Calculated properties

A Ge-on-Y substitution adjacent to an O self-interstitial in bixbyite yttrium(III) oxide (charge +2, spin 1/2, on the Y site with 6 O at a mean 2.28 Å, about C1 symmetry, nucleus: O with 1 O at 1.44 Å, 1 Ge at 1.92 Å and 2 Y at 2.54 to 2.68 Å, part of the defect, 2.58 Å from the atom with the most spin) was studied in hybrid DFT (HSE06), where its isotropic hyperfine parameter a for ¹⁷O equals -15.8 MHz, its anisotropic ¹⁷O hyperfine coupling constant b (A∥ = a + 2b) equals -12.7 MHz, its ¹⁷O NQCC equals -16.7 MHz, its η_EFG equals 0.28, its site spin magnetisation (Voronoi-cell integration) equals 0.065 electrons and its site-projected net spin of s character (PAW sphere) equals 0.002 electrons.
Within rev-vdW-DF2, an ordered monolayer of the sulfonic acid C6H6O3S (R-SO3H → RSO3* + H*, R = phenyl, H* on a surface anion) on uncovered (110) surface of SnO2 with the rutile structure (2.33 molecules/nm², 1 per cell) (remark: this kind of calculation missed its lab check; sensitive to the slab's thickness; such tilts were far too large) is found to have an angle between the chain axis and the surface normal of 60 degrees.
Within r²SCAN+rVV10, a T-phase (P4mm) BaTiO3 (001) layer between two grounded Pt (001) contacts (film 17 cation planes thick, BaO-terminated on both sides, -3% biaxial strain, fcc Pt electrodes strained to fit the film, abrupt interfaces and a single domain, plane 1 next to the interface P points away from) (remark: not checked against measurements) is found to have a PDOS of cation plane 13 at the Fermi level of 1.2e-06 per eV per cation, a PDOS of cation plane 14 at the Fermi level of 0.00030 per eV per cation, a PDOS of cation plane 15 at the Fermi level of 0.00012 per eV per cation, a PDOS of cation plane 16 at the Fermi level of 0.0057 per eV per cation and a PDOS of cation plane 17 at the Fermi level of 0.020 per eV per cation.
Within hybrid DFT (HSE06), Ag on Zn's site next to Mg on Zn's site in wurtzite ZnO (P63mc) (charge +1, spin 1, about C1 symmetry, nucleus: Zn with 4 O at 1.95 to 2.02 Å, 3.41 Å from the atom with the most spin) is found to have a ⁶⁷Zn quadrupolar coupling constant CQ of 12.8 MHz, a η_EFG of 0.32, a site spin magnetisation (Voronoi-cell integration) of 0.004 electrons, a site-projected net spin of s character (PAW sphere) of -0.003 electrons, a p contribution to the site's PAW-sphere spin magnetisation of -0.002 electrons and an integrated d spin density inside the atomic PAW sphere of 0.010 electrons.
A Ca-on-Al substitution adjacent to a N monovacancy in wurtzite aluminium nitride (P6_3mc) (net spin moment: 1 μB for charge +1, 0 μB for charge 0) was studied in hybrid DFT (HSE06) (remark: such energies were too low in their lab check), where its vertical transition energy for radiative electron capture, initial charge state +1 equals 2.54 eV, its vertical photoionisation energy for electron release from charge state 0 equals 5.03 eV, its vertical emission energy for radiative hole capture at charge state 0 equals 0.57 eV and its E_opt (vertical), hole photoionization to the valence band from charge +1 equals 3.05 eV.
Within transition-state theory with Eckart tunneling on ωB97M-V//ωB97X-D3(BJ), the gas-phase ligand exchange SiH2F2 + AlH3 → SiH3F + AlH2F (remark: not checked against measurements; overstated, as the saddle lies below the reactants) is found to have a log10 of the fraction of collisions leading to reaction at 100 °C (high-pressure limit) of -3.2, a log10 of the fraction of collisions leading to reaction at 200 °C (high-pressure limit) of -3.4, a log10 of the fraction of collisions leading to reaction at 300 °C (high-pressure limit) of -3.5 and a log10 of the fraction of collisions leading to reaction at 400 °C (high-pressure limit) of -3.5.
Cu(hfac)(vtms) adsorbed on Al/Cu-terminated θ-CuAl2(101) (hfac: hexafluoroacetylacetonate, vtms: vinyltrimethylsilane, SiC5H12) was studied in rev-vdW-DF2 (remark: this method missed its lab check on binding energies; some starts fell apart, so it may be short-lived), where its ΔG of adsorption at 200 °C and a pressure of 10 Pa, harmonic adsorbate model equals -0.73 eV, its ΔG of adsorption at 300 °C and a pressure of 10 Pa, harmonic adsorbate model equals -0.43 eV and its ΔG of adsorption at 400 °C and a pressure of 10 Pa, harmonic adsorbate model equals -0.14 eV.
The etch step (*O)3SiCl + H2O(g) → (*O)2SiCl(OH) + *OH (H2O breaking the Si-O back bond) on α-cristobalite SiO2(101) slab terminated with Cl at an areal density of 4.9 nm⁻² (supercell cross-section 1.63 nm²) was studied in RPBE//r²SCAN+rVV10 (remark: r2SCAN+rVV10 missed its lab check on barriers), where its activation energy from the adsorbed state equals 1.43 eV, its relative TS energy (separated reactants = 0) equals 1.63 eV, its reverse barrier equals 1.20 eV and its effective barrier (largest energy rise from an earlier to a later state along the pathway) equals 1.63 eV.
Within hybrid DFT (HSE06), an Ir-on-Zn substitution in ordered Mg0.125Zn0.875Se (F-43m) (ordered alloy, Wyckoff position 4b, coordinated by 4 Se at an average distance of 2.47 Å) (remark: spin-orbit coupling matters here, and is left out; less sure for a partly filled d or f shell; the host's gap may be too narrow) is found to have a (+1/0) level relative to the valence band maximum of 0.69 eV, a donor ionization energy (+1/0) of 1.81 eV, an acceptor ionization energy (0/-1) of 2.31 eV and a (0/-1) level's depth below the conduction band minimum of 0.18 eV.
Within binary-encounter-Bethe (BEB) theory on G0W0 levels//ωB97X-D3(BJ), gaseous HNO3 (name: nitric acid) (remark: not checked against measurements) is found to have a total electron-impact ionization cross section at 200 eV of 5.59 Å², a total electron-impact ionization cross section at 500 eV of 3.58 Å² and a total electron-impact ionization cross section at 1000 eV of 2.25 Å².
a bilayer of GaSe-type Ga2SSe (Se-Ga-Ga-S from the bottom) on ZrS2 sliding from AbC AccA to AbC BaaB stacking (sites lettered from the bottom, anions in capitals, strained to a common lattice) was studied in optB86b-vdW (remark: not checked against measurements; sensitive to the choice of valence shells), where its interlayer binding energy (in AbC AccA stacking) equals 20.86 meV/Å², its energy barrier to sliding out of AbC AccA stacking equals 21.58 meV per unit cell, its sliding energy barrier per unit area out of AbC AccA stacking equals 1.851 meV/Å^2, its activation energy for interlayer sliding from AbC BaaB stacking equals 4.99 meV per unit cell and its peak interlayer shear stress out of AbC AccA stacking equals 363 MPa.
Within RPBE, W-for-Al substitution at the coincidence-site-lattice interface of RuAl(110) with O-terminated α-quartz SiO2(0001) (solute coverage 1 atom per 1.26 nm², 10:6 coincidence cell, 0° rotation, SiO2 strained 1.1% and -1%) (remark: not checked against measurements; an idealized interface, with no sites tried inside the SiO2; the partner has distorted; the host has moments that may be an artifact; the interface was relaxed in a higher electronic state) is found to have a solute binding energy at the most stable site relative to a substitutional site in bulk RuAl, negative if bound of 0.63 eV.
A Ge-on-Ga substitution adjacent to an O self-interstitial in beta-gallia (C2/m) (charge 0, spin 1/2, on the Ga site with 4 O at a mean 1.84 Å, about C1 symmetry, nucleus: O with 3 Ga at 1.86 to 1.95 Å and 1 O at 2.00 Å, 2.0 Å from the atom with the most spin) was studied in r²SCAN on HSE06 geometries (remark: this charge is never the stable one), where its ¹⁷O NQCC equals -1.05 MHz and its site spin magnetisation (Voronoi-cell integration) equals 0.334 electrons.
The band of the bend of GeH bonded to three Ge (2 modes per cell) at the reacting site before the step Ge-H* + Hf(NEtMe)4 → Ge-NEtMe* + HfH(NEtMe)3 on 2×1-reconstructed (100) face of germanium with one hydrogen atom chemisorbed on every dimer atom (supercell cross-section 1.3 nm²) was studied in rev-vdW-DF2, where its intensity-weighted centroid of the harmonic frequencies equals 516 1/cm.
InSb (F-43m) at a substitutional Si doping level of 9.0×10²⁰ cm⁻³ (Sb-site dopant fraction x = 6.25%) (periodic neutral dopants, pristine r2SCAN+rVV10 cell) was studied in DFT (r2SCAN) (remark: not checked against measurements), where its change in the Fermi level's distance below the VBM on including SOC (rigid bands of the undoped host holding as many holes) equals 0.196 eV.
CH3CH(CH2)N* → CH3CH(CH)N* + H* on Co/Si-terminated CoSi2(110) was studied in rev-vdW-DF2, where its dTS(C-H), breaking bond equals 1.79 Å, its ν‡ (magnitude of the imaginary frequency, fixed slab) equals 649 1/cm, its Q_ads^TS (Bader, net) equals -2.21 e and its zero-point energy correction to the forward activation energy equals -0.12 eV.